First-principles data

ωB97X-D3(BJ) predicts that gaseous Hf(CH3O)(MeCp)2(CH3) has a dipole moment of 1.67 D. ωB97X-D3(BJ) predicts that gaseous Mo(SiH3)2Cp2 has a dipole moment of 5.34 D. scalar-relativistic r2SCAN predicts that an isolated pair of neutral F and Ti atoms (lowest electronic state found, positive if the Ti end is positive) has a dipole moment (0.9 Å apart) of -2.76 D, a dipole moment (1 Å apart) of -2.41 D, a dipole moment (1.1 Å apart) of -2.64 D, a dipole moment (1.2 Å apart) of -1.96 D, a dipole moment (1.3 Å apart) of -1.24 D and a dipole moment (1.4 Å apart) of 0.69 D. scalar-relativistic r2SCAN predicts that an isolated pair of neutral La and W atoms (lowest electronic state found, positive if the W end is positive) has a dipole moment (0.9 Å apart) of 0.94 D, a dipole moment (1 Å apart) of -0.17 D, a dipole moment (1.1 Å apart) of -1.61 D, a dipole moment (1.2 Å apart) of -1.88 D, a dipole moment (1.3 Å apart) of -1.51 D and a dipole moment (1.4 Å apart) of -1.45 D. scalar-relativistic r2SCAN gives an isolated system of one neutral copper atom and one neutral iodine atom (lowest state identified, negative values mean the iodine end is negative) a dipole moment (0.7 Å apart) of -1.76 D, a dipole moment (0.8 Å apart) of -0.28 D, a dipole moment (0.9 Å apart) of 0.97 D, a dipole moment (1 Å apart) of 0.79 D, a dipole moment (1.1 Å apart) of 0.03 D and a dipole moment (1.2 Å apart) of -0.80 D. PBE0-D3(BJ) predicts that gaseous [Ca(OEt)2]2 has a dipole moment of 0.19 D, a HOMO energy of -6.36 eV, a computed HOMO-LUMO gap of 5.29 eV, a zero-point energy of 729.9 kJ/mol, a standard entropy at 298 K of 669 J/(mol K) and a harmonic wavenumber of the strongest infrared band of 1215 cm-1. scalar-relativistic r2SCAN gives an isolated system of one neutral sodium atom and one neutral selenium atom (lowest state identified, negative values mean the selenium end is negative) a dipole moment (1.1 Å apart) of -1.85 D, a dipole moment (1.2 Å apart) of -2.35 D, a dipole moment (1.3 Å apart) of -3.12 D, a dipole moment (1.4 Å apart) of -4.07 D, a dipole moment (1.5 Å apart) of -4.95 D and a dipole moment (1.6 Å apart) of -5.54 D. PBE0-D3(BJ) gives gaseous CrO2Cl2 a dipole moment of 0.69 D, a HOMO energy of -9.80 eV, a computed HOMO-LUMO gap of 4.83 eV, a zero-point energy of 27.3 kJ/mol, a standard entropy at 298 K of 326 J/(mol K) and a harmonic wavenumber of the strongest infrared band of 1132 cm-1. ωB97M-V without VV10//ωB97X-D3(BJ) gives gaseous TeCl(NCO) (name: chloro(isocyanato)tellurium) a dipole moment of 2.73 D. PBE0-D3(BJ) gives gaseous NBr2 a dipole moment of 0.87 D, a HOMO energy of -7.67 eV, a computed HOMO-LUMO gap of 4.11 eV, a zero-point energy of 8.6 kJ/mol, a standard entropy at 298 K of 295 J/(mol K) and a harmonic wavenumber of the strongest infrared band of 649 cm-1. ωB97M-V without VV10//ωB97X-D3(BJ) gives gaseous NFBr2 (name: dibromofluoroamine) a dipole moment of 1.08 D and a mean static electronic polarizability of 8.67 Å³. PBE0-D3(BJ) predicts that gaseous InF3 has a dipole moment of 0.02 D, a HOMO energy of -11.18 eV, a computed HOMO-LUMO gap of 7.74 eV, a zero-point energy of 13.5 kJ/mol, a standard entropy at 298 K of 309 J/(mol K) and a harmonic wavenumber of the strongest infrared band of 636 cm-1. ωB97M-V without VV10//ωB97X-D3(BJ) gives gaseous SiMe(SiH3) (name: methyl(silyl)silicon) a dipole moment of 1.09 D. ωB97M-V without VV10//ωB97X-D3(BJ) predicts that gaseous AlMe(SMe) (name: (methanethiolato)(methyl)aluminium) has a dipole moment of 1.38 D. ωB97X-D3(BJ) predicts that gaseous WO3 has a dipole moment of 5.79 D. ωB97X-D3(BJ) predicts that gaseous MoO2(NH2NH)Br has a dipole moment of 6.14 D.